{"formula": "BaPd2Zn", "sg": "No. 59", "xc": "HSE", "volume [Å³/atom]": 23.8}
{"formula": "C28H16N2", "sg": "C2/c", "case": "at 3 GPa", "xc": "DD-RSH-CAM", "calculated band gap [eV]": 2.85}